Cu3AsS4 (010) on a cubic GeTe (111) substrate | r2SCAN+rVV10 with HSE06 band edges | valence offset (film less substrate) -0.52 eV | conduction offset (film less substrate) 0.17 eV
Fm-3m HfO2(110) on F-43m ZrCoBi(110) | r2SCAN+rVV10 with HSE06 band edges | valence offset (film less substrate) -3.60 eV | conduction offset (film less substrate) 0.54 eV